Computed values

[WC] L12 TaRh3, shear strain of +4.5% between the [110] and [001] directions: mean density of states in a window of roughly ±0.2 eV centred on E_F = 0.537 states/eV per atom, mean Fermi speed = 5.242 10⁵ m/s
[HSE06+D3(BJ)] NbMoS3Se (space group P3m1), +0.75% uniaxial strain along [11-20]: mean density of states in a window of roughly ±0.2 eV centred on E_F = 0.362 states/eV per atom, strain energy E_s = 0.638 meV/atom, uniaxial stress (+ tensile, − compressive) = 1.483 GPa
[PBEsol] RhNi2Mg3 (space group P4/mmm): mean density of states in a window of roughly ±0.2 eV centred on E_F = 0.395 states/eV per atom
[HSE12s+SOC] SrPt3Cu2 (space group P6/mmm) (remark: doubtful): mean density of states in a window of roughly ±0.2 eV centred on E_F = 0.255 states/eV per atom
[HSE06] LaAgCuIn3 (space group P-6m2): mean density of states in a window of roughly ±0.2 eV centred on E_F = 0.291 states/eV per atom
[HSE06] VRhZn (space group P4/nmm) (remark: doubtful: the average over energy may be far from the value at the Fermi level itself, and can even change the other way): mean density of states in a window of roughly ±0.2 eV centred on E_F = 0.305 states/eV per atom
[MS1] Al4La (space group I4/mmm), using the Mg4La cell parameters: mean density of states in a window of roughly ±0.2 eV centred on E_F = 0.579 states/eV per atom
[BEEF-vdW] Y3RuZn2 (space group P4/mmm): mean density of states in a window of roughly ±0.2 eV centred on E_F = 0.832 states/eV per atom, polycrystalline shear modulus in the Voigt-Reuss-Hill approximation = 35.12 GPa, modulus of elasticity (Hill average) = 90.71 GPa, C11 = 121.1 GPa, C12 = 55.17 GPa, C13 = 52.65 GPa
[N12] Ta4NbMoC3 (space group P3m1) (remark: doubtful: the k-mesh, or the interpolation on it, may be too coarse): mean density of states in a window of roughly ±0.2 eV centred on E_F = 0.318 states/eV per atom
[r2SCAN+SOC] TiPtZn (space group P4/nmm): mean density of states in a window of roughly ±0.2 eV centred on E_F = 0.530 states/eV per atom
[HSEsol+SOC] Ba2SrAg (space group P4mm), on the lattice of Ba2SrZn: mean density of states in a window of roughly ±0.2 eV centred on E_F = 0.904 states/eV per atom, mean Fermi speed = 3.002 10⁵ m/s
[HSEsol] LaPdZn2Al (space group Imm2): mean density of states in a window of roughly ±0.2 eV centred on E_F = 0.579 states/eV per atom, polycrystalline shear modulus in the Voigt-Reuss-Hill approximation = 27.45 GPa, modulus of elasticity (Hill average) = 74.49 GPa, polycrystalline Poisson's ratio ν (Hill average) = 0.357, polycrystalline longitudinal sound velocity = 4.233 km s⁻¹, transverse sound velocity v_t of the polycrystalline aggregate = 1.998 km s⁻¹
[HSE06] NiSn (space group P6_3/mmc), [0001] axis strained uniaxially by -0.75%: mean density of states in a window of roughly ±0.2 eV centred on E_F = 0.384 states/eV per atom, mean Fermi speed = 9.687 10⁵ m/s, strain energy E_s = 0.549 meV/atom, uniaxial stress (+ tensile, − compressive) = -1.106 GPa
[vdW-DF-C09] Sc2HfN3 (space group I4/mmm): mean density of states in a window of roughly ±0.2 eV centred on E_F = 0.175 states/eV per atom
[rMS-RPBEl] TiSe (space group P6_3/mmc), [0001] axis strained uniaxially by -0.5%: mean density of states in a window of roughly ±0.2 eV centred on E_F = 0.557 states/eV per atom, mean Fermi speed = 2.503 10⁵ m/s, strain energy E_s = 0.256 meV/atom, uniaxial stress (+ tensile, − compressive) = -0.940 GPa
[PBEsol] TiRhSi (space group P6_3/mmc): mean density of states in a window of roughly ±0.2 eV centred on E_F = 0.658 states/eV per atom, polycrystalline shear modulus in the Voigt-Reuss-Hill approximation = 64.58 GPa, modulus of elasticity (Hill average) = 175.3 GPa, C11 = 357.2 GPa, C12 = 187.6 GPa, C13 = 130.0 GPa
[PBEsol] Al4NAs3 (space group Amm2), +1.5% equibiaxial strain in (001) (remark: doubtful: the average over energy may be far from the value at the Fermi level itself, and can even change the other way): mean density of states in a window of roughly ±0.2 eV centred on E_F = 0.131 states/eV per atom
[TASK] VGe2 (space group I4/mmm), shear strain of +1.8% between the [001] and [110] directions: mean density of states in a window of roughly ±0.2 eV centred on E_F = 0.387 states/eV per atom, mean Fermi speed = 5.460 10⁵ m/s
[r2SCAN] ZnPt2In (space group Pmm2), -0.5% equibiaxial strain in (010): mean density of states in a window of roughly ±0.2 eV centred on E_F = 0.251 states/eV per atom, mean Fermi speed = 11.39 10⁵ m/s, strain energy E_s = 0.612 meV/atom, direction-averaged in-plane stress σ_ip (positive for tension) = -1.228 GPa
[WC] LuZrCu2Ga2 (space group P-6m2): mean density of states in a window of roughly ±0.2 eV centred on E_F = 0.717 states/eV per atom
[revTPSS] Sn3Ge4C (space group P3m1), [0001] axis strained uniaxially by +2% (remark: doubtful): mean density of states in a window of roughly ±0.2 eV centred on E_F = 0.153 states/eV per atom
[MS-PBEl] TeSe2 (space group Cmmm): mean density of states in a window of roughly ±0.2 eV centred on E_F = 0.583 states/eV per atom, mean Fermi speed = 3.915 10⁵ m/s
[LDA] B2 NiMn (space group Pm-3m), -1.6% uniaxial strain along [110]: mean density of states in a window of roughly ±0.2 eV centred on E_F = 0.777 states/eV per atom, mean Fermi speed = 3.312 10⁵ m/s, spin polarisation near the Fermi level = -62.21 %, maximum local spin moment = 3.340 Bohr magnetons, strain energy E_s = 0.260 meV/atom, uniaxial stress (+ tensile, − compressive) = -1.477 GPa
[AM05] TiTaWAg (space group P4mm), on the lattice of TiTaWRu: mean density of states in a window of roughly ±0.2 eV centred on E_F = 0.928 states/eV per atom, mean Fermi speed = 3.518 10⁵ m/s
[PBEsol] MoAlB4 (space group P6/mmm): mean density of states in a window of roughly ±0.2 eV centred on E_F = 0.378 states/eV per atom, polycrystalline shear modulus in the Voigt-Reuss-Hill approximation = 143.4 GPa, modulus of elasticity (Hill average) = 358.8 GPa, C11 = 586.8 GPa, C12 = 160.5 GPa, C13 = 68.94 GPa
[TM] Nb5In (space group P4/mmm), +3.6% biaxial strain in the (001) plane, other dimensions held: mean density of states in a window of roughly ±0.2 eV centred on E_F = 0.824 states/eV per atom, strain energy E_s = 48.59 meV/atom, direction-averaged in-plane stress σ_ip (positive for tension) = 11.65 GPa
[PBEsol] SrAg5 (space group F-43m), at 1.5 GPa: mean density of states in a window of roughly ±0.2 eV centred on E_F = 0.509 states/eV per atom
[HSE06] Pt2ZrS4Te2 (space group P3m1): mean density of states in a window of roughly ±0.2 eV centred on E_F = 0.092 states/eV per atom
[SCAN] Hf2MoIn (space group P4/mmm): mean density of states in a window of roughly ±0.2 eV centred on E_F = 0.505 states/eV per atom, mean Fermi speed = 4.473 10⁵ m/s
[PBEsol] dhcp Pd (space group P6_3/mmc), [11-20] axis strained uniaxially by +0.8%: mean density of states in a window of roughly ±0.2 eV centred on E_F = 2.157 states/eV per atom, mean Fermi speed = 2.384 10⁵ m/s, strain energy E_s = 0.417 meV/atom, uniaxial stress (+ tensile, − compressive) = 1.014 GPa
[PBEsol] InPd (space group P6_3/mmc), using the InCu cell parameters: mean density of states in a window of roughly ±0.2 eV centred on E_F = 0.354 states/eV per atom, mean Fermi speed = 9.061 10⁵ m/s
[LDA] TaNb4 (space group I4/mmm): mean density of states in a window of roughly ±0.2 eV centred on E_F = 1.503 states/eV per atom